Relaxed structures from a DFT study of K on Ga's site in GaAl7N8 (Cm)

They can include metastable forms and reference structures, such as a clean host or a free molecule. Learned potentials proposed many of the starting structures, and made any amorphous part.

A periodic cell (Al28Ga3KN32, charge -2), relaxed in r2SCAN with forces of up to 0.13 eV/Å left:
64
Lattice="-5.0094 -6.2314 -5.3961 5.0094 -6.2314 5.3961 -5.0098 -6.2314 5.3975" pbc="T T T"
Al -4.969 -7.84 -2.679
N -4.361 -9.397 -1.793
Al -2.475 -9.363 -1.792
Al -7.515 -9.349 -1.806
N -4.418 -6.23 -1.809
Al -2.518 -6.23 -1.801
Al -2.474 -3.098 -1.791
N -6.871 -12.462 0.003
Al -4.829 -12.462 0.007
Ga -5.029 -9.355 -0.011
N -1.882 -9.366 0.01
N -6.946 -9.322 -0.022
Al -4.983 -6.23 -0.009
N -1.958 -6.231 0.002
N -1.883 -3.095 0.012
N -4.385 -7.786 0.85
Al -7.476 -10.889 0.923
Al -2.587 -10.884 0.92
Al -2.501 -7.801 0.899
N 0.629 -7.768 0.897
Al -2.502 -4.662 0.899
N 0.628 -4.692 0.897
N -4.47 -10.872 0.986
N 0.764 -10.593 1.096
N 0.762 -1.867 1.096
Al -4.964 -7.772 2.64
Al -5.016 -14.03 2.743
N -1.886 -14.023 2.694
Al -5.015 -10.894 2.743
N -1.884 -10.901 2.694
Al 0.041 -10.851 2.717
N -1.866 -7.833 2.673
Al 0.005 -7.805 2.667
Al 0.005 -4.656 2.667
N -1.866 -4.628 2.673
N -6.886 -14.016 2.754
N -6.885 -10.906 2.754
N -4.212 -6.231 3.188
N 0.516 -6.231 3.509
N -4.41 -15.594 3.604
N -4.361 -12.462 3.557
Al -2.462 -12.462 3.588
N -4.41 -9.329 3.605
Al -2.506 -9.344 3.589
N 0.649 -9.294 3.603
Al -2.435 -6.23 3.561
Al 2.409 -6.23 3.56
Al -4.964 -15.562 5.433
Ga -5.015 -12.462 5.383
N -1.881 -12.462 5.393
Al -4.965 -9.361 5.433
N -1.938 -9.369 5.373
Ga -0.02 -9.337 5.385
N 2.489 -6.229 5.386
K 4.89 -6.23 5.361
N 0.624 -10.907 6.246
Al -2.496 -14.017 6.292
Al -2.496 -10.907 6.291
Al -2.468 -7.803 6.32
Al 2.422 -7.806 6.316
N 0.538 -7.821 6.383
Al 0.045 -10.921 8.036
N -1.882 -14.004 8.09
N -1.882 -10.919 8.089

A periodic cell (Al28Ga3KN32, atomic moments summing to 1.5 μB), relaxed in r2SCAN:
64
Lattice="-5.0094 -6.2314 -5.3961 5.0094 -6.2314 5.3961 -5.0098 -6.2314 5.3975" pbc="T T T"
K -4.953 -6.231 -5.288
Al -5.023 -7.837 -2.607
N -4.363 -9.392 -1.819
Al -2.473 -9.367 -1.802
N -4.418 -6.23 -1.827
Al -2.507 -6.23 -1.803
Al -2.473 -3.093 -1.802
N -1.898 -9.361 0.003
N -6.948 -9.322 -0.027
Ga -5.016 -9.347 -0.013
Al -4.99 -6.23 0
N -1.96 -6.23 -0.002
N -1.898 -3.1 0.003
Al -7.386 -10.871 0.926
Al -2.576 -10.9 0.902
N -4.391 -7.78 0.86
Al -2.508 -7.796 0.901
N 0.63 -7.788 0.902
Al -2.509 -4.665 0.901
N 0.63 -4.673 0.902
N -4.468 -10.899 0.954
N 0.771 -10.527 1.123
N 0.771 -1.934 1.123
Al -4.991 -7.771 2.647
N -6.885 -14.019 2.74
Al -5.005 -14.025 2.726
N -1.899 -14.023 2.69
N -6.885 -10.904 2.74
Al -5.006 -10.898 2.726
N -1.899 -10.9 2.69
N -1.873 -7.821 2.676
Al 0.001 -7.787 2.675
Al 0.001 -4.673 2.675
N -1.873 -4.639 2.676
Al -0.014 -10.855 2.789
N -4.267 -6.23 3.256
Al -2.461 -6.23 3.537
N 0.536 -6.23 3.539
N -4.416 -15.594 3.595
Al -2.514 -15.588 3.581
N -4.371 -12.462 3.555
Al -2.479 -12.462 3.59
N -4.416 -9.33 3.595
Al -2.514 -9.336 3.581
N 0.647 -9.301 3.577
Al 2.446 -6.23 3.573
Al -5.02 -15.503 5.372
Ga -5.022 -12.462 5.38
N -1.883 -12.462 5.384
Al -5.02 -9.421 5.372
N -1.938 -9.37 5.369
Ga -0.007 -9.345 5.383
N -1.925 -6.23 5.397
Al 0.098 -6.23 5.387
N 2.662 -6.23 5.385
Al -2.488 -14.006 6.288
Al -2.488 -10.917 6.288
N 0.619 -10.913 6.256
Al -2.376 -7.821 6.322
Al 2.433 -7.792 6.298
N 0.541 -7.793 6.35
Al 0.018 -10.922 8.043
N -1.892 -14.011 8.08
N -1.893 -10.912 8.08

A periodic cell (Al28Ga3KN32, charge +2), relaxed in r2SCAN with forces of up to 0.73 eV/Å left:
64
Lattice="-5.0094 -6.2314 -5.3961 5.0094 -6.2314 5.3961 -5.0098 -6.2314 5.3975" pbc="T T T"
N -3.947 -6.969 -4.029
N -3.859 -5.677 -3.937
Al -5.037 -7.732 -2.523
N -4.404 -9.351 -1.878
Al -7.534 -9.375 -1.814
Al -2.526 -9.38 -1.847
Al -2.526 -6.264 -1.722
N -4.431 -6.274 -1.564
K -0.328 -11.588 -0.21
N -7.04 -9.4 0.001
N -1.955 -9.356 -0.003
Ga -5.067 -9.329 -0.036
N -1.934 -6.243 0.047
Ga 0.003 -6.184 0.008
N -1.916 -3.097 -0.011
Al -7.152 -11.047 0.886
N -4.543 -10.88 0.944
Al -2.681 -10.883 0.936
N -4.444 -7.817 0.913
Al -2.58 -7.783 0.94
N 0.616 -7.806 0.898
Al -2.535 -4.679 0.916
N 0.615 -4.583 0.907
N -6.889 -14.027 2.745
Al -5.002 -14.011 2.665
N -1.894 -14.028 2.681
Al -5.019 -10.93 2.717
N -1.875 -10.935 2.663
N -1.893 -7.855 2.667
Al -5.006 -7.777 2.697
Al -0.037 -7.822 2.656
Al -0.047 -4.663 2.668
N -1.907 -4.644 2.669
N -6.902 -10.947 2.767
Al 0 -11.026 2.902
N -4.263 -6.248 3.304
N 0.546 -6.243 3.418
N 0.618 -9.383 3.493
Al -2.448 -6.257 3.541
Al 2.406 -6.262 3.506
N -4.434 -15.587 3.572
N -4.377 -12.475 3.559
Al -2.488 -12.478 3.606
N -4.409 -9.362 3.573
Al -2.504 -9.353 3.574
Al 2.498 -9.346 3.558
Al -5.213 -15.122 5.143
Al -5.125 -9.568 5.217
Ga -0.031 -9.377 5.341
N -1.661 -6.264 5.268
Al 0.286 -6.257 5.303
N -1.947 -12.474 5.42
N -1.998 -9.348 5.382
N 2.454 -6.228 5.364
Al -0.05 -12.485 5.532
Al -2.507 -14.052 6.303
Al -2.503 -10.901 6.308
N 0.605 -10.905 6.258
N 0.531 -7.853 6.319
Al 2.422 -7.801 6.298
Al -2.194 -7.715 6.254
Al 0.037 -10.931 8.002
N -1.904 -14.042 8.084
N -1.88 -10.926 8.093

A periodic cell (Al28Ga3KN32, charge +2, atomic moments summing to 1.5 μB), relaxed in r2SCAN with forces of up to 0.14 eV/Å left:
64
Lattice="-5.0094 -6.2314 -5.3961 5.0094 -6.2314 5.3961 -5.0098 -6.2314 5.3975" pbc="T T T"
Al -5.025 -7.815 -2.608
Al -7.514 -9.358 -1.801
N -4.359 -9.37 -1.824
Al -2.473 -9.35 -1.8
N -4.413 -6.232 -1.814
Al -2.504 -6.231 -1.803
Al -2.474 -3.109 -1.798
Al -5.015 -12.459 0
N -1.894 -9.361 0.004
N -6.942 -9.329 -0.013
Ga -5.015 -9.348 -0.017
Al -4.991 -6.23 -0.001
N -1.952 -6.23 -0.003
N -1.894 -3.1 0.004
Al -7.407 -10.867 0.937
N -4.455 -10.93 0.939
Al -2.579 -10.834 0.946
N -4.373 -7.771 0.88
Al -2.486 -7.788 0.901
N 0.641 -7.793 0.918
Al -2.486 -4.672 0.9
N 0.64 -4.669 0.917
N 0.74 -10.563 1.103
N 0.743 -1.901 1.102
Al -5.02 -7.851 2.623
N -6.878 -14.018 2.734
Al -5 -14.009 2.73
N -1.9 -14.024 2.699
N -6.882 -10.905 2.735
Al -5.004 -10.917 2.733
N -1.9 -10.901 2.696
N -1.867 -7.817 2.683
Al 0.009 -7.806 2.681
Al 0.01 -4.655 2.681
N -1.866 -4.644 2.683
Al -0.016 -10.877 2.796
N -4.247 -6.232 3.177
Al -2.38 -6.231 3.538
Al 2.42 -6.229 3.509
N -4.41 -15.59 3.598
N -4.364 -12.463 3.566
Al -2.479 -12.462 3.602
N -4.41 -9.337 3.598
Al -2.505 -9.335 3.594
N 0.651 -9.321 3.571
N 0.532 -6.231 3.581
Al -5.019 -15.49 5.373
Ga -5.016 -12.464 5.389
N -1.878 -12.461 5.392
Al -5.018 -9.43 5.374
N -1.931 -9.362 5.381
Ga -0.002 -9.343 5.377
K -4.997 -6.236 5.371
N -1.973 -6.23 5.396
N 2.664 -6.229 5.393
Al -2.482 -14.006 6.282
Al -2.483 -10.915 6.28
N 0.637 -10.92 6.275
Al 2.436 -7.856 6.343
Al -2.4 -7.824 6.332
N 0.557 -7.759 6.332
Al -0.01 -10.843 8.017
N -1.894 -14.009 8.095
N -1.893 -10.913 8.093

A periodic cell (Al28Ga3KN32, charge +2, atomic moments summing to 2.9 μB), relaxed in r2SCAN with forces of up to 0.20 eV/Å left:
64
Lattice="-5.0094 -6.2314 -5.3961 5.0094 -6.2314 5.3961 -5.0098 -6.2314 5.3975" pbc="T T T"
Al -5.024 -7.823 -2.597
Al -7.511 -9.352 -1.802
N -4.359 -9.378 -1.821
Al -2.475 -9.354 -1.795
N -4.409 -6.23 -1.826
Al -2.498 -6.23 -1.801
Al -2.475 -3.105 -1.795
N -7.005 -12.462 0.001
Al -5.034 -12.461 0.007
N -1.886 -9.367 0.004
N -6.94 -9.322 -0.012
Ga -5.013 -9.35 -0.017
Al -4.983 -6.23 -0.013
N -1.943 -6.231 -0.003
N -1.886 -3.093 0.005
Al -7.407 -10.861 0.939
N -4.46 -10.931 0.935
Al -2.583 -10.836 0.946
N -4.37 -7.771 0.869
Al -2.483 -7.792 0.891
N 0.641 -7.786 0.925
Al -2.483 -4.669 0.891
N 0.64 -4.675 0.926
N 0.743 -10.556 1.11
N 0.743 -1.905 1.11
Al -5.016 -7.857 2.608
N -6.88 -14.023 2.737
Al -5.001 -14.007 2.731
N -1.897 -14.019 2.694
N -6.88 -10.9 2.737
Al -5.001 -10.917 2.731
N -1.897 -10.904 2.694
N -1.872 -7.82 2.678
Al 0.006 -7.799 2.686
Al 0.006 -4.662 2.687
N -1.873 -4.64 2.678
Al -0.015 -10.869 2.799
N -4.245 -6.23 3.161
Al -2.375 -6.23 3.532
Al 2.41 -6.23 3.51
N -4.408 -15.591 3.599
N -4.366 -12.462 3.568
Al -2.482 -12.462 3.603
N -4.409 -9.333 3.599
Al -2.502 -9.34 3.594
N 0.65 -9.315 3.575
N 0.526 -6.23 3.595
Al -5.012 -15.481 5.377
Ga -5.01 -12.462 5.39
N -1.87 -12.461 5.39
Al -5.012 -9.443 5.377
N -1.931 -9.369 5.384
Ga -0.004 -9.343 5.38
K -5.003 -6.23 5.369
N 2.653 -6.23 5.393
Al -2.483 -14 6.286
Al -2.484 -10.923 6.287
N 0.64 -10.921 6.265
Al 2.426 -7.856 6.342
Al -2.398 -7.831 6.335
N 0.549 -7.761 6.33
Al -0.007 -10.836 8.004
N -1.888 -14.005 8.099
N -1.888 -10.918 8.099

A periodic cell (Al28Ga3KN32, charge -1, atomic moments summing to 0.7 μB), relaxed in r2SCAN with forces of up to 0.32 eV/Å left:
64
Lattice="-5.0094 -6.2314 -5.3961 5.0094 -6.2314 5.3961 -5.0098 -6.2314 5.3975" pbc="T T T"
Al -4.996 -7.846 -2.643
Al -7.518 -9.351 -1.817
N -4.361 -9.396 -1.803
Al -2.473 -9.367 -1.801
N -4.42 -6.231 -1.821
Al -2.515 -6.231 -1.802
Al -2.472 -3.093 -1.799
N -6.904 -12.462 0.002
N -1.895 -9.358 0.005
N -6.948 -9.321 -0.03
Ga -5.024 -9.349 -0.01
Al -4.989 -6.231 -0.003
N -1.963 -6.231 0
N -1.894 -3.104 0.005
K -0.007 -12.453 0.109
Al -7.424 -10.877 0.922
Al -2.584 -10.892 0.904
N -4.394 -7.785 0.857
Al -2.512 -7.796 0.906
N 0.631 -7.776 0.898
Al -2.511 -4.665 0.906
N 0.63 -4.688 0.897
N -4.471 -10.885 0.967
N 0.771 -10.529 1.112
N 0.769 -1.925 1.108
N -6.888 -14.016 2.744
Al -5.013 -14.03 2.728
N -1.891 -14.022 2.685
N -6.889 -10.907 2.745
Al -5.013 -10.895 2.73
N -1.891 -10.902 2.684
Al -4.973 -7.756 2.654
N -1.867 -7.825 2.677
Al 0.004 -7.793 2.671
Al 0.004 -4.666 2.671
N -1.867 -4.636 2.677
Al 0.011 -10.849 2.759
N -4.249 -6.231 3.254
N 0.533 -6.23 3.52
N -4.412 -15.593 3.597
N -4.369 -12.463 3.552
Al -2.471 -12.462 3.584
N -4.413 -9.332 3.597
Al -2.51 -9.341 3.579
N 0.649 -9.296 3.59
Al -2.466 -6.231 3.55
Al 2.438 -6.23 3.568
Al -5.002 -15.525 5.391
Ga -5.023 -12.463 5.375
N -1.885 -12.461 5.384
Al -4.999 -9.395 5.395
N -1.937 -9.371 5.365
Ga -0.014 -9.344 5.385
Al 0.157 -6.231 5.389
N 2.586 -6.23 5.386
Al -2.488 -14.011 6.289
Al -2.489 -10.912 6.288
N 0.616 -10.908 6.252
Al -2.422 -7.817 6.318
Al 2.428 -7.801 6.301
N 0.54 -7.808 6.362
Al 0.036 -10.937 8.048
N -1.886 -14.008 8.082
N -1.886 -10.915 8.081

A periodic cell (Al28Ga3KN32, charge +1, atomic moments summing to 0.7 μB), relaxed in r2SCAN with forces of up to 0.18 eV/Å left:
64
Lattice="-5.0094 -6.2314 -5.3961 5.0094 -6.2314 5.3961 -5.0098 -6.2314 5.3975" pbc="T T T"
Al -5.025 -7.852 -2.619
Al -7.51 -9.38 -1.818
N -4.36 -9.405 -1.828
Al -2.473 -9.386 -1.804
N -4.411 -6.262 -1.828
Al -2.501 -6.261 -1.809
Al -2.47 -3.134 -1.805
N -6.942 -9.354 -0.027
Ga -5.011 -9.381 -0.019
N -1.894 -9.391 -0.004
Al -4.991 -6.262 -0.018
N -1.952 -6.261 -0.008
N -1.893 -3.128 -0.005
Al -7.387 -10.901 0.926
N -4.455 -10.929 0.949
Al -2.56 -10.929 0.901
N -4.375 -7.796 0.868
Al -2.487 -7.829 0.887
N 0.637 -7.824 0.9
Al -2.486 -4.693 0.887
N 0.636 -4.7 0.9
N 0.761 -10.594 1.095
N 0.766 -1.935 1.103
Al -5.02 -7.874 2.611
N -1.897 -14.052 2.686
N -6.874 -14.048 2.734
Al -4.995 -14.048 2.724
N -6.876 -10.935 2.732
Al -4.996 -10.937 2.723
N -1.897 -10.931 2.687
N -1.865 -7.852 2.669
Al 0.015 -7.83 2.668
N -1.865 -4.667 2.668
Al 0.015 -4.692 2.668
Al -0.014 -10.903 2.774
N -4.222 -6.258 3.155
Al -2.344 -6.259 3.533
N 0.527 -6.262 3.539
N -4.406 -15.628 3.596
N -4.363 -12.492 3.555
Al -2.475 -12.491 3.586
N -4.408 -9.354 3.599
Al -2.5 -9.373 3.58
N 0.652 -9.349 3.565
Al 2.433 -6.26 3.569
Al -5.02 -15.535 5.371
Ga -5.016 -12.494 5.376
N -1.878 -12.492 5.381
Al -5.02 -9.453 5.374
N -1.929 -9.4 5.37
Ga 0.002 -9.377 5.375
K -4.929 -6.274 5.361
N -1.927 -6.261 5.39
Al 0.103 -6.259 5.39
N 2.69 -6.259 5.379
Al -2.486 -14.035 6.28
N 0.636 -10.96 6.263
Al -2.487 -10.949 6.279
Al -2.367 -7.853 6.322
N 0.55 -7.824 6.344
Al 2.445 -7.822 6.296
Al -0.011 -10.875 8.007
N -1.891 -14.038 8.082
N -1.892 -10.944 8.082

A periodic cell (Al28Ga3KN32, charge +1, atomic moments summing to 0.7 μB), relaxed in r2SCAN with forces of up to 0.21 eV/Å left:
64
Lattice="-5.0094 -6.2314 -5.3961 5.0094 -6.2314 5.3961 -5.0098 -6.2314 5.3975" pbc="T T T"
Al -4.999 -7.858 -2.645
Al -7.502 -9.379 -1.812
N -4.356 -9.412 -1.817
Al -2.472 -9.385 -1.804
N -4.403 -6.262 -1.831
Al -2.497 -6.264 -1.811
Al -2.47 -3.135 -1.8
N -6.934 -9.354 -0.02
Ga -5.006 -9.385 -0.023
N -1.881 -9.394 -0.006
Al -4.979 -6.262 -0.028
N -1.942 -6.263 -0.011
N -1.882 -3.13 -0.003
Al -7.424 -10.898 0.927
N -4.449 -10.947 0.943
Al -2.566 -10.888 0.925
N -4.367 -7.8 0.863
Al -2.479 -7.828 0.881
N 0.643 -7.812 0.914
Al -2.476 -4.698 0.882
N 0.644 -4.716 0.912
N 0.752 -10.592 1.09
N 0.745 -1.914 1.079
Al -5.009 -7.889 2.603
N -6.877 -14.053 2.724
N -1.887 -14.053 2.69
Al -4.997 -14.042 2.722
N -6.879 -10.933 2.729
Al -4.999 -10.944 2.728
N -1.888 -10.933 2.687
N -1.865 -7.853 2.667
Al 0.015 -7.831 2.678
N -1.865 -4.672 2.67
Al 0.015 -4.689 2.675
Al 0.006 -10.899 2.762
N -4.225 -6.262 3.137
Al -2.356 -6.263 3.534
Al 2.416 -6.261 3.531
N -4.401 -15.622 3.592
N -4.357 -12.494 3.558
Al -2.467 -12.494 3.591
N -4.403 -9.365 3.595
Al -2.496 -9.376 3.583
N 0.654 -9.343 3.578
N 0.529 -6.26 3.569
K -5.001 -6.243 5.331
Al -4.998 -15.534 5.382
Ga -5.007 -12.494 5.378
N -1.867 -12.493 5.385
Al -4.996 -9.446 5.391
N -1.925 -9.398 5.373
Ga 0.002 -9.371 5.375
N -1.945 -6.258 5.387
Al 0.025 -6.262 5.402
N 2.658 -6.26 5.383
Al -2.481 -14.035 6.28
N 0.645 -10.956 6.257
Al -2.481 -10.948 6.277
Al -2.428 -7.855 6.319
Al 2.45 -7.864 6.322
N 0.565 -7.808 6.335
Al 0 -10.867 7.997
N -1.882 -14.033 8.09
N -1.882 -10.951 8.089

A periodic cell (Al56Ga7KN64, charge -2), relaxed in r2SCAN with forces of up to 0.11 eV/Å left:
128
Lattice="-10.0192 -6.2314 0.0014 10.0192 -6.2314 -0.0014 -0.0004 -6.2314 10.7936" pbc="T T T"
N -1.9 -9.351 0.017
Al 0.035 -9.32 0.045
N -6.935 -6.232 0.008
Al -5.03 -6.231 0.013
N -1.957 -6.232 0.001
N 3.179 -6.232 0.008
Al 5.21 -6.232 0.012
N 7.478 -6.232 -0.001
N -1.9 -3.112 0.017
Al 0.035 -3.144 0.046
Al -2.595 -10.881 0.928
Al 2.498 -10.879 0.933
Al -7.522 -7.816 0.935
Al -2.499 -7.793 0.909
N 0.63 -7.768 0.924
Al 2.536 -7.775 0.899
Al 7.424 -7.813 0.927
N -4.391 -7.744 0.931
N -4.392 -4.718 0.931
Al -2.5 -4.67 0.909
N 0.63 -4.696 0.924
Al 2.536 -4.688 0.899
N 5.542 -7.837 0.984
N 5.542 -4.625 0.984
N 0.729 -10.6 1.1
N 0.729 -1.864 1.101
Al -5.049 -10.893 2.735
N -1.909 -10.905 2.706
Al 0.012 -10.871 2.719
N 3.147 -10.913 2.733
N -6.872 -7.782 2.735
Al -4.994 -7.785 2.715
N -1.893 -7.798 2.705
Al 0.019 -7.799 2.701
N 3.079 -7.789 2.727
Al 4.97 -7.802 2.734
N 8.111 -7.79 2.706
Al -4.994 -4.678 2.716
N -1.894 -4.665 2.705
Al 0.019 -4.665 2.701
N 3.079 -4.675 2.727
Al 0.012 -1.593 2.72
Al -2.5 -12.463 3.595
N 0.587 -12.463 3.612
Al 2.496 -12.463 3.593
Al -2.514 -9.353 3.6
Al 2.496 -9.36 3.604
Al -7.523 -9.335 3.605
N -4.416 -9.345 3.619
N 0.608 -9.332 3.619
N 5.603 -9.35 3.618
Al 7.505 -9.342 3.599
N -4.36 -6.231 3.574
Al -2.469 -6.232 3.603
N 0.574 -6.232 3.606
Al 2.469 -6.231 3.608
N 5.614 -6.232 3.571
N 0.608 -3.131 3.619
Ga -0.025 -15.569 5.409
N -1.912 -12.463 5.404
Al -0.003 -12.463 5.401
N 3.045 -12.463 5.405
Ga 5 -12.463 5.399
N -1.977 -9.351 5.407
Ga -0.025 -9.357 5.409
N -6.917 -9.347 5.408
Al -5.015 -9.347 5.406
N 3.102 -9.348 5.406
Al 5.004 -9.346 5.405
N 8.042 -9.343 5.406
N -1.907 -6.231 5.41
Al 0.007 -6.231 5.408
N 3.038 -6.232 5.409
Ga 4.99 -6.231 5.411
Al -2.506 -14.015 6.313
N 0.6 -13.98 6.33
Al 2.492 -14.026 6.306
Al -7.528 -10.9 6.321
N -4.394 -10.874 6.325
Al -2.506 -10.91 6.313
N 0.6 -10.945 6.329
Al 2.492 -10.9 6.307
N 5.616 -10.868 6.317
Al 7.51 -10.908 6.313
N -4.402 -7.826 6.318
Al -2.508 -7.786 6.314
N 0.603 -7.79 6.277
Al 2.491 -7.795 6.32
N 5.625 -7.819 6.324
N 0.603 -4.672 6.277
Al -4.993 -14.031 8.107
N -1.897 -14.016 8.107
Al 0.011 -14.019 8.112
N 3.087 -14.037 8.093
N -6.867 -10.877 8.093
Al -4.993 -10.895 8.107
N -1.896 -10.91 8.107
Al 0.011 -10.906 8.112
N 3.087 -10.889 8.093
Al 4.977 -10.889 8.085
N 8.121 -10.919 8.102
Al -5.041 -7.805 8.086
N -1.898 -7.776 8.103
Al 0.022 -7.772 8.06
N 3.152 -7.818 8.092
Al 0.022 -4.691 8.06
N 0.766 -6.231 8.612
N 5.513 -12.463 8.907
Al -2.471 -15.592 9.008
N 0.581 -15.584 8.998
Al 2.487 -15.591 8.996
Al -7.488 -12.463 8.958
N -4.415 -12.463 9.004
Al -2.513 -12.463 9.001
N 0.641 -12.463 8.958
Al 2.557 -12.463 9.019
Al 7.406 -12.463 8.965
N 5.653 -9.356 8.959
N -4.366 -9.338 8.96
Al -2.471 -9.334 9.008
N 0.581 -9.342 8.999
Al 2.487 -9.335 8.996
Ga -5.031 -15.557 10.791
N 3.068 -15.574 10.775
Ga 0.003 -12.463 10.789
K 9.872 -12.464 10.767
Ga -5.031 -9.368 10.791
N 3.068 -9.352 10.775

A periodic cell (Al56Ga7KN64, charge -1, atomic moments summing to 0.7 μB), relaxed in r2SCAN:
128
Lattice="-10.0192 -6.2314 0.0014 10.0192 -6.2314 -0.0014 -0.0004 -6.2314 10.7936" pbc="T T T"
Ga -5.023 -9.332 0.004
N -1.9 -9.347 0.018
Al -5.025 -6.231 0.015
N -1.958 -6.231 0.003
Ga 0.001 -6.232 0.003
N 3.172 -6.232 0.009
Al 5.18 -6.231 0.017
N 7.585 -6.232 0.003
Ga -5.024 -3.13 0.004
N -1.9 -3.116 0.019
Al 0.024 -9.316 0.052
Al 0.023 -3.15 0.052
Al -2.568 -10.891 0.929
Al 2.496 -10.874 0.937
Al -7.519 -7.82 0.94
Al -2.501 -7.791 0.913
N 0.633 -7.773 0.926
Al 2.538 -7.773 0.902
Al 7.45 -7.804 0.929
N -4.395 -7.743 0.931
N -4.395 -4.718 0.931
Al -2.501 -4.672 0.914
N 0.634 -4.691 0.927
Al 2.538 -4.69 0.902
N 5.562 -7.824 0.975
N 5.562 -4.638 0.975
N 0.707 -10.63 1.085
N 0.71 -1.839 1.091
Al -5.035 -10.894 2.729
N -1.906 -10.902 2.715
Al 0.007 -10.881 2.722
N 3.145 -10.914 2.727
N -6.873 -7.78 2.729
Al -4.992 -7.784 2.717
N -1.89 -7.795 2.708
Al 0.02 -7.795 2.701
N 3.091 -7.79 2.723
Al 4.984 -7.801 2.728
N 8.114 -7.793 2.715
Al -4.993 -4.678 2.716
N -1.89 -4.667 2.708
Al 0.02 -4.667 2.702
N 3.091 -4.673 2.722
Al 0.005 -1.582 2.726
Al -2.495 -12.463 3.599
N 0.592 -12.463 3.617
Al 2.499 -12.463 3.595
Al 2.508 -9.359 3.601
N 5.608 -9.352 3.616
Al -7.51 -9.336 3.603
N -4.411 -9.342 3.617
Al -2.51 -9.349 3.601
N 0.618 -9.331 3.612
Al 7.508 -9.345 3.601
N -4.361 -6.231 3.575
Al -2.47 -6.231 3.603
N 0.585 -6.231 3.604
Al 2.484 -6.231 3.601
N 5.622 -6.231 3.567
N 0.619 -3.132 3.613
Ga -0.015 -15.562 5.402
Ga -5.012 -12.462 5.405
N -1.905 -12.462 5.408
Al 0.002 -12.462 5.405
N 3.049 -12.462 5.405
Ga 5.002 -12.462 5.399
Ga -0.015 -9.363 5.4
N 3.112 -9.354 5.403
N -6.907 -9.34 5.404
Al -5.005 -9.343 5.403
N -1.964 -9.345 5.41
Al 5.014 -9.349 5.402
N 8.055 -9.348 5.41
N -1.898 -6.231 5.412
Al 0.01 -6.231 5.393
N 3.053 -6.231 5.405
Al -2.497 -14.016 6.312
N 0.606 -13.983 6.336
Al 2.5 -14.023 6.308
Al -7.5 -10.893 6.302
N -4.385 -10.871 6.322
Al -2.497 -10.908 6.312
N 0.606 -10.94 6.336
Al 2.5 -10.901 6.308
N 5.62 -10.87 6.322
Al 7.508 -10.91 6.309
N -4.399 -7.822 6.322
Al -2.511 -7.783 6.31
N 0.625 -7.777 6.28
Al 2.519 -7.801 6.301
N 5.633 -7.821 6.32
N 0.625 -4.685 6.281
Al -0.009 -17.082 8.027
Al -0.009 -7.842 8.025
Al -4.978 -14.038 8.1
N -1.896 -14.017 8.11
Al 0.01 -14.011 8.117
N 3.092 -14.034 8.096
Al 4.983 -14.031 8.089
N -6.861 -10.875 8.084
Al -4.978 -10.887 8.1
N -1.896 -10.907 8.11
Al 0.01 -10.913 8.116
N 3.092 -10.891 8.096
Al 4.983 -10.894 8.09
N 8.125 -10.919 8.105
N -1.894 -7.775 8.107
N 3.157 -7.818 8.083
N 0.792 -6.23 8.511
Al -7.393 -12.462 8.945
N 5.527 -12.462 8.926
Al -2.476 -15.586 9.015
N 0.587 -15.587 9.003
Al 2.498 -15.584 8.998
N -4.424 -12.462 9.001
Al -2.514 -12.462 9.004
N 0.643 -12.462 8.966
Al 2.557 -12.462 9.02
Al 7.411 -12.462 8.981
N 5.652 -9.358 8.961
N -4.367 -9.335 8.962
Al -2.476 -9.338 9.016
N 0.587 -9.336 9.005
Al 2.498 -9.341 8.998
K -0.037 -6.241 10.63
N 3.067 -15.575 10.779
N -6.953 -12.464 10.79
N 3.067 -9.351 10.779

A periodic cell (Al28Ga3KN32, charge -2), relaxed in HSE06 with forces of up to 0.13 eV/Å left:
64
Lattice="-5.0094 -6.2314 -5.3961 5.0094 -6.2314 5.3961 -5.0098 -6.2314 5.3975" pbc="T T T"
Al -4.964 -7.839 -2.681
N -4.363 -9.398 -1.791
Al -2.474 -9.359 -1.796
N -4.416 -6.23 -1.804
Al -2.517 -6.231 -1.798
Al -2.475 -3.101 -1.797
Al -4.829 -12.462 0.004
Ga -5.034 -9.357 -0.009
N -1.89 -9.364 0.008
N -6.952 -9.325 -0.025
Al -4.99 -6.231 -0.005
N -1.963 -6.229 0.006
N -1.888 -3.097 0.005
Al -7.473 -10.891 0.926
Al -2.583 -10.885 0.919
N -4.388 -7.788 0.85
Al -2.502 -7.8 0.903
N 0.625 -7.772 0.888
Al -2.503 -4.658 0.904
N 0.626 -4.689 0.888
N -4.467 -10.875 0.988
N 0.766 -10.599 1.093
N 0.767 -1.861 1.092
Al -4.963 -7.77 2.643
Al -5.013 -14.033 2.745
N -1.883 -14.018 2.693
Al -5.015 -10.891 2.745
N -1.885 -10.904 2.693
Al 0.044 -10.854 2.716
N -1.864 -7.836 2.675
Al 0.008 -7.804 2.662
Al 0.008 -4.656 2.661
N -1.864 -4.626 2.676
N -6.883 -14.013 2.755
N -6.884 -10.911 2.756
N -4.213 -6.23 3.197
N 0.518 -6.23 3.507
N -4.406 -15.596 3.609
Al -2.504 -15.575 3.585
N -4.359 -12.462 3.557
Al -2.457 -12.462 3.591
N -4.406 -9.328 3.609
Al -2.504 -9.347 3.587
N 0.645 -9.294 3.605
Al -2.432 -6.231 3.556
Al 2.409 -6.231 3.555
Al -4.971 -15.57 5.435
Ga -5.02 -12.462 5.381
N -1.887 -12.462 5.398
Al -4.97 -9.354 5.435
N -1.942 -9.367 5.373
Ga -0.024 -9.335 5.388
N -1.865 -6.23 5.395
N 2.493 -6.231 5.385
K 4.896 -6.23 5.366
N 0.621 -10.905 6.246
Al -2.498 -14.019 6.292
Al -2.498 -10.904 6.293
Al -2.462 -7.8 6.322
Al 2.427 -7.81 6.315
N 0.543 -7.817 6.383
Al 0.047 -10.921 8.039
N -1.883 -14.006 8.089
N -1.883 -10.917 8.091
